{"formula": "Ge", "sg": "Fd-3m", "case": "in shear on (110) along [1-10], other stresses relaxed", "xc": "r2SCAN meta-GGA", "length of the most stretched Ge–Ge bond at 38.5% shear strain [Å]": 2.517}